First-principles data

amorphous Al64Sr36 oxynitride with 21% N was studied in r²SCAN+rVV10 (remark: a learned potential made the glass), where its density equals 3.660 g/cm³, its Young's modulus equals 104 GPa, its mean coordination of the cations equals 4.87, its mean bond length equals 2.177 Å and its formation energy equals -2.80 eV/atom. amorphous As₂₇Ge₆Ga₅Te₆₂ was studied in a learned potential, where its density equals 5.333 g/cm³, its number density equals 29.96 atoms/nm³ and its mean coordination equals 2.633.